First-principles data

MoWRh6 in P-6m2 by rSCAN (remark: doubtful: it includes the strain energy of another functional's geometry) -> mixing energy relative to WRh3 and MoRh3 in the P63/mmc structure -0.650 meV/atom